Within MS2, a neutral barium-site vacancy (site 1 of 2) in Ba3ZrTi2O9 (Amm2, #38) (cell size N_atoms = 30) is found to have a total spin magnetic moment of the cell of 2 μ_B and a maximum site-projected spin moment of 0.235 μ_B. Carbon on the nitrogen site (site 1 of 3) in BaSi6N8 (Imm2, #44) (12.5% C substitution) was studied in LAK, where its total spin magnetic moment of the cell equals 1 μ_B and its maximum site-projected spin moment equals 0.367 μ_B. Within DFT (PBEsol), nitrogen on the oxygen site (3-fold site) in sodalite-type C4A3 (3.85% N substitution) is found to have a total spin magnetic moment of the cell of 1 μ_B and a maximum site-projected spin moment of 0.566 μ_B. Within DFT (PBEsol), N substituting for O in scheelite-type PbWO4 (I41/a) (1 in 16) (remark: doubtful) is found to have a total spin magnetic moment of the cell of 0.449 μ_B and a maximum site-projected spin moment of 0.118 μ_B. Within DFT (PBEsol), a neutral tungsten-site vacancy in ordered Mo0.5W0.5Se2 (P-6m2, #187) (cell size N_atoms = 24) (remark: doubtful: the moment doesn't fit the electron count, so bands are partly filled on this k-mesh) is found to have a total spin magnetic moment of the cell of 0.750 μ_B and a maximum site-projected spin moment of 0.108 μ_B. As substituting for Te (6-fold site) in a sheet of Sc2Te3 (8.33% As) was studied in vdW-DF-cx (remark: doubtful: the moment doesn't fit the electron count, so bands are partly filled on this k-mesh), where its total spin magnetic moment of the cell equals 0.532 μ_B and its maximum site-projected spin moment equals 0.050 μ_B. Within HSE06 hybrid DFT, a neutral phosphorus-site vacancy in ordered AlP0.5As0.5 (P-4m2, #115) (cell size N_atoms = 64) is found to have a total spin magnetic moment of the cell of 1 μ_B. Within DFT (PBE), a neutral nitrogen-site vacancy (site 4 of 4) in α-trisilicon tetranitride (cell size N_atoms = 28) is found to have a total spin magnetic moment of the cell of 0.999 μ_B and a maximum site-projected spin moment of 0.109 μ_B. A neutral nitrogen-site vacancy (site 8 of 8) in ordered Ge1.5Si1.5N4 (Cc, #9) (cell size N_atoms = 28) was studied in DFT (PBE) (remark: doubtful), where its total spin magnetic moment of the cell equals 0.500 μ_B and its maximum site-projected spin moment equals 0.042 μ_B. Within DFT (PBEsol), a neutral Li-on-S antisite in Li2S (Immm) (under +3.6% of biaxial strain in the (110) plane, 24-atom cell) is found to have a total spin magnetic moment of the cell of 1 μ_B and a maximum site-projected spin moment of 0.044 μ_B. Within rVV10, gallium on the germanium site in MgGe2Br6 (P-3m1, #164) (1 out of 8) (remark: doubtful: the moment doesn't fit the electron count, so bands are partly filled on this k-mesh) is found to have a total spin magnetic moment of the cell of 0.559 μ_B and a maximum site-projected spin moment of 0.168 μ_B. Within DFT-LDA, Sb substituting for Si (site 5 of 6) in Si3CGe2 (P3m1) (5.56% Sb) (remark: doubtful) is found to have a total spin magnetic moment of the cell of 0.000 μ_B and a maximum site-projected spin moment of 0.000 μ_B. Within DFT (PBEsol), Al substituting for Ge in MgCoGeO4 (Imma) (1 in 4) (remark: doubtful) is found to have a total spin magnetic moment of the cell of 0.000 μ_B and a maximum site-projected spin moment of 2.427 μ_B. Within DFT (PBEsol), tantalum on the titanium site in Ruddlesden–Popper Sr3Ti2O7 (1 out of 4) (remark: doubtful) is found to have a total spin magnetic moment of the cell of 0.098 μ_B and a maximum site-projected spin moment of 0.125 μ_B. Bi substituting for S (site 4 of 8) in CdZn3S4 (P3m1) (4.17% Bi) was studied in RPBE (remark: doubtful: the moment doesn't fit the electron count, so bands are partly filled on this k-mesh), where its total spin magnetic moment of the cell equals 0.747 μ_B and its maximum site-projected spin moment equals 0.158 μ_B. Aluminum on the silicon site in beta-YDS (1 out of 6) was studied in DFT (PBEsol), where its total spin magnetic moment of the cell equals 1 μ_B and its maximum site-projected spin moment equals 0.291 μ_B. The neutral fluorine self-interstitial in rutile cobalt difluoride (cell size N_atoms = 24) was studied in DFT (PBEsol), where its total spin magnetic moment of the cell equals 25 μ_B and its maximum site-projected spin moment equals 2.756 μ_B. Within PBE+D3(BJ), Cl substituting for S (next to 3 W) in MoWS4 (P-6m2) (1 in 16) (remark: doubtful) is found to have a total spin magnetic moment of the cell of 0.132 μ_B and a maximum site-projected spin moment of 0.029 μ_B. Within DFT (PBEsol), a neutral antimony-site vacancy in a sheet of BiSbTe3 (cell size N_atoms = 20) (remark: doubtful: the moment doesn't fit the electron count, so bands are partly filled on this k-mesh) is found to have a total spin magnetic moment of the cell of 0.506 μ_B and a maximum site-projected spin moment of 0.038 μ_B. Within PBE+D3(BJ), Br substituting for Se in HfSe2 (P-3m1) (under -0.75% of biaxial strain in the (0001) plane, 5.56% Br) (remark: doubtful) is found to have a total spin magnetic moment of the cell of 0.127 μ_B and a maximum site-projected spin moment of 0.009 μ_B. Within DFT (PBE), a neutral germanium-site vacancy (site 1 of 2) in GeSi2N4 (Pm, #6) (cell size N_atoms = 28) is found to have a total spin magnetic moment of the cell of 4 μ_B and a maximum site-projected spin moment of 0.661 μ_B. A substitutional gallium atom in carbon (Ia-3, #206) (1 out of 32) was studied in DFT (PBEsol), where its total spin magnetic moment of the cell equals 0.913 μ_B and its maximum site-projected spin moment equals 0.258 μ_B. Within DFT-LDA, a neutral aluminum-site vacancy in zinc-blende aluminium phosphide (F-43m, #216) (cell size N_atoms = 32) (remark: doubtful: the moment doesn't fit the electron count, so bands are partly filled on this k-mesh) is found to have a total spin magnetic moment of the cell of 1.882 μ_B and a maximum site-projected spin moment of 0.136 μ_B. Within r2SCAN meta-GGA, zinc on the aluminum site (site 1 of 3) in ordered Ga0.5Al1.5O3 (R3, #146) (1 out of 12) is found to have a total spin magnetic moment of the cell of 1 μ_B and a maximum site-projected spin moment of 0.122 μ_B. A neutral aluminum-site vacancy in aluminium arsenide (cell size N_atoms = 32) was studied in MS2, where its total spin magnetic moment of the cell equals 2.997 μ_B and its maximum site-projected spin moment equals 0.223 μ_B. Indium on the zirconium site in scheelite-type zirconium orthosilicate (25% In substitution) was studied in HSE06 hybrid DFT (remark: doubtful), where its total spin magnetic moment of the cell equals 0.002 μ_B and its maximum site-projected spin moment equals 0.001 μ_B. Ga substituting for Si in Mg2GeSiN4 (Pc) (1 in 4) was studied in DFT (PBE), where its total spin magnetic moment of the cell equals 0.999 μ_B and its maximum site-projected spin moment equals 0.133 μ_B. Within DFT (PBE), a neutral arsenic-site vacancy (site 3 of 4) in Ga4AlPAs4 (P1, #1) (cell size N_atoms = 30) (remark: doubtful) is found to have a total spin magnetic moment of the cell of 0.108 μ_B and a maximum site-projected spin moment of 0.017 μ_B. Within DFT (PBEsol), chlorine on the selenium site in a sheet of ordered InSe0.5S0.5 (1 out of 9) (remark: doubtful) is found to have a total spin magnetic moment of the cell of 0.488 μ_B and a maximum site-projected spin moment of 0.044 μ_B. Within DFT (PBEsol), fluorine on the oxygen site (site 2 of 3) in lead zirconate titanate 50/50 (I4mm, #107) (1 out of 18) (remark: doubtful) is found to have a total spin magnetic moment of the cell of 0.483 μ_B and a maximum site-projected spin moment of 0.147 μ_B. Within r2SCAN meta-GGA, oxygen on the fluorine site (1-fold site) in thallium tetrafluoroaluminate (P4/mmm, #123) (12.5% O substitution) is found to have a total spin magnetic moment of the cell of 1 μ_B and a maximum site-projected spin moment of 0.640 μ_B. Chlorine on the oxygen site (site 1 of 2) in HfZrSi2O8 (I-4, #82) (1 out of 16) was studied in PW91, where its total spin magnetic moment of the cell equals 1 μ_B and its maximum site-projected spin moment equals 0.542 μ_B.